First-principles data

Formula	Space group	Theory	Remark	Enthalpy of formation [eV per atom]
Rb2CaCl2I2	I4/mmm	OFR2	doubtful: it includes the strain energy of another functional's geometry	-2.09
Mg4Pd6SnPb	C2/m	DFT (r2SCAN)	-	-0.63
Sc4BBrCl4	C2/m	vdW-DF3-opt2	doubtful: it includes the strain energy of another functional's geometry	-1.80
ZrNb7Ni	Imm2	PET-OMat-S (machine-learned potential)	-	0.01